DFT results

Calculations on a (001)-oriented C9H10AgNO2 surface [P2_1] (terminated by H over H (out of CH), C (out of CH), H, C, C and CH, from the bulk band edges) with HSE06 yield an ionization potential of 5.94 eV. With HSE06, we obtain for a (311)-oriented CaMo2O4 surface [Fd-3m] (terminated by 2 O (out of 3 O) over O, from the bulk band edges) an ionization potential of 3.98 eV.